Calculated properties

[HISS] V_O + S near the interface of a-HfO2 on a-SiO2, in the amorphous HfO2, 0.3 Å away from interface 1 (remark: one site in one model; a lower structure may be missing; includes a wider rearrangement of the stack; not checked against measurements): reaction energy for defect passivation referenced to orthorhombic S8 (negative for exothermic), Fermi level at gap centre of amorphous HfO2 = -1.06 eV, passivation reaction energy (negative if exothermic) from H2S, releasing H2, Fermi level at mid-gap of amorphous HfO2 = -0.56 eV
[HSE] V_O + S near the interface of a-HfO2 on a-InGaZnO4, in the amorphous HfO2, 0.0 Å away from interface 1 (remark: one site in one model; includes a wider rearrangement of the stack; a lower structure may be missing; the defect moves or rebonds away from this site; not checked against measurements): reaction energy for defect passivation referenced to orthorhombic S8 (negative for exothermic), Fermi level at gap centre of amorphous InGaZnO4 = -3.54 eV, passivation reaction energy (negative if exothermic) from H2S, releasing H2, Fermi level at mid-gap of amorphous InGaZnO4 = -3.11 eV
[HISS] complex of added sulfur and a trivalent silicon center (back-bonded to three C) near the interface in SiO2-covered polar-face 4H-SiC, at a depth of 0.8 Å in 4H-SiC, measured from interface 1 between its Si face (0001) and SiO2 (remark: one site in one model; the site was built around H, so may be tight; a lower structure may be missing; the passivant also bonds to other atoms; not checked against measurements): passivation reaction energy (negative if exothermic) exchanging atoms with orthorhombic S8 (Fermi level at mid-gap of 4H-SiC) = 0.33 eV, passivation reaction energy (negative if exothermic) from H2S, releasing H2 (Fermi level at mid-gap of 4H-SiC) = 0.82 eV